Computed values

## 1T-Se2Ta
rev-vdW-DF2 results
formation energy: -0.79 eV atom⁻¹

## Cr4HfTa [No. 216]
PBEsol results
mean atomic volume: 13.9 Å³/atom

## AsCuPZr2 [No. 156], 2 + 2 superlattice
MS2 results
remark: doubtful: it includes the strain energy of another functional's geometry
formation energy: -0.98 eV atom⁻¹

## S2Si, ultrathin sheet, two layers, parallel, S over a deeper S
rVV10 results
ionization potential: 6.62 eV

## ZrTiGaC [Pm], 1 + 1 superlattice
SevenNet-0 (machine-learned potential) results
B0: 124 GPa

## Fe2PtTa [No. 123]
r2SCAN results
magnetic moment per atom: 0.73 μB per atom

## GdInO3 [P3m1], 1 + 1 superlattice
PBEsol results
remark: doubtful
harmonic mean of the directional hole effective masses: 0.950 m_0

## PbSnTe2 [No. 160]
HSE06 results
theoretical bandgap energy: 0.69 eV

## AlGaTe3 [No. 44], 1 + 1 superlattice
TPSS results
CBM effective mass: 0.35 m_0

## A15 AlMo3 [No. 223]
PET-MAD-S 1.6 (machine-learned potential) results
mean atomic volume: 15.2 Å³/atom

## CrSCl, sheet, two layers, turned 180°, Cl over Cl
TM results
remark: doubtful
ionization potential: 6.58 eV

## PbSnSe2, sheet, two layers, turned 180°, Pb over a deeper Se
HSE06 results
remark: doubtful
electron work function: 5.49 eV